{"compound": "Pb2ZrTiO6 (110) (I4mm) [perovskite (100)]/ZrO2 (001) (P42/nmc) stack", "method": "r²SCAN+rVV10", "ideal work of separation (W_sep) [J/m2]": 1.54, "shortest nearest-neighbor distance across the interface [angstrom]": 1.94, "interface dipole Δ [eV]": -1.24}
{"compound": "NaYS2 (10-14) (R-3m)/ZnTe (110) (F-43m) stack", "method": "r²SCAN+rVV10", "ideal work of separation (W_sep) [J/m2]": 0.286, "shortest nearest-neighbor distance across the interface [angstrom]": 2.37, "interface dipole Δ [eV]": -0.669}